{"formula": "Li2PdO2(010) surface", "sg": "Immm, #71", "case": "thickness t = 3.8 Å", "xc": "HSE06@PBE", "ionization potential [eV]": 5.1}
{"formula": "cubic HgTe(110) surface", "sg": "F-43m, #216", "case": "thickness t = 6.9 Å", "xc": "HSEsol", "ionization potential [eV]": 5.3, "experimental value": "HgTe (F-43m): ionisation energy = 5.5 eV (photoelectric threshold)"}
{"formula": "zinc-blende SnC(110) surface", "sg": "F-43m, #216", "case": "film thickness: 5.4 Å, termination: H", "xc": "r2SCAN", "ionization potential [eV]": 4.8}
{"formula": "alpha-quartz GeO2", "sg": "P3221", "case": "(0001) surface, 9.5 Å film", "xc": "PBE+D3", "ionization potential [eV]": 8.2}